DFT results

## SiO2 (amorphous, dried, strained exposed Si, 1.4 free OH/nm²), AsH3 adsorbed, in-plane cell area 1.45 nm²
rev-vdW-DF2//r2SCAN+rVV10 results
remark: not checked against measurements; one patch of a glass that a learned potential made; the slab has a lower form
E_ads of the molecule (negative = bound): -0.36 eV

## a-Si3N4 with 4.3 NH2/nm² and 4.3 NH/nm², (tert-butyl)(dimethylamino)dimethylsilane adsorbed, in-plane cell area 1.16 nm²
HSE06-D3(BJ)//r2SCAN+rVV10 results
remark: not checked against measurements; one patch of a glass that a learned potential made; the slab has a lower form
E_ads of the molecule (negative = bound): -0.77 eV

## clean Mo(110), (diisopropylamino)silane adsorbed on a full inhibitor layer of butanethiol (bound by BuSH → C4H9S* + ½ H2; 5.9 per nm²), in-plane cell area 1.54 nm²
optB88-vdW//r2SCAN+rVV10 results
remark: not checked against measurements
E_ads of the molecule (negative = bound): -0.57 eV

## bare W(110), (cyclopentadienyl)tris(dimethylamido)hafnium adsorbed on a full inhibitor layer of trichloro(propyl)silane (bound by Si(nPr)Cl3 → SiC3H7* + 3 Cl*; 1.3 per nm²), less one molecule per cell,, 1.48 nm² cell
rev-vdW-DF2//r2SCAN+rVV10 results
remark: not checked against measurements; the inhibitors move aside, over an unknown barrier
E_ads of the molecule (negative = bound): -2.72 eV

## clean Cu(111), trichloro(cyclopentadienyl)hafnium adsorbed on a full inhibitor layer of butanethiol (bound by BuSH → C4H9S* + ½ H2; 6.1 per nm²), less one molecule per cell,, in-plane cell area 1.48 nm²
optB88-vdW//r2SCAN+rVV10 results
remark: not checked against measurements
E_ads of the molecule (negative = bound): -0.77 eV

## non-crystalline Al2O3 with 7.2 surface OH groups per square nanometer, tricarbonyl(cycloheptatriene)molybdenum adsorbed on a full inhibitor layer of acetylacetone (enol) (bound by Hacac + OH* → C5H7O2* + H2O; 3.6 per nm²), in-plane cell area 1.11 nm²
optB88-vdW//r2SCAN+rVV10 results
remark: not checked against measurements; one patch of a glass that a learned potential made; the slab has a lower form
E_ads of the molecule (negative = bound): -0.85 eV

## TiN(100) (clean surface), dicarbonyl(methylcyclopentadienyl)(nitrosyl)molybdenum adsorbed on a full inhibitor layer of bis(dimethylamino)dimethylsilane (bound by SiMe2(NMe2)2 → SiC4H12N* + C2H6N*; 1.1 per nm²), less one molecule per cell,, in-plane cell area 1.78 nm²
r2SCAN+rVV10 results
remark: not checked against measurements; its electronic state is in doubt
E_ads of the molecule (negative = bound): -3.07 eV

## clean Ru(0001), (cyclopentadienyl)tris(dimethylamido)hafnium adsorbed on a full inhibitor layer of N,N-dimethylaniline (bound by PhNMe2 → C8H10N* + ½ H2; 1.9 per nm²), less one molecule per cell,, in-plane cell area 1.57 nm²
r2SCAN+rVV10 results
remark: not checked against measurements
E_ads of the molecule (negative = bound): -1.41 eV

## H-terminated Si(100)-(2×1), one H per surface dimer atom, tetrakis(dimethylamido)hafnium adsorbed on a full inhibitor layer of butylphosphonic acid (bound by BuPO3H2 + H* → PC4H10O3* + H2; 5.1 per nm²), less one molecule per cell,, in-plane cell area 1.18 nm²
optB88-vdW//r2SCAN+rVV10 results
remark: not checked against measurements
E_ads of the molecule (negative = bound): -0.97 eV

## non-crystalline Ta2O5 with 4.7 surface OH groups per square nanometer, (2,4-dimethylpentadienyl)(ethylcyclopentadienyl)ruthenium adsorbed, in-plane cell area 1.27 nm²
HSE06-D3(BJ)//r2SCAN+rVV10 results
remark: not checked against measurements; one patch of a glass that a learned potential made; the slab has a lower form
E_ads of the molecule (negative = bound): -1.68 eV

## clean amorphous HfO2, (dimethylamino)trimethylsilane adsorbed, in-plane cell area 1.19 nm²
optB88-vdW//r2SCAN+rVV10 results
remark: not checked against measurements; one patch of a glass that a learned potential made
E_ads of the molecule (negative = bound): -1.76 eV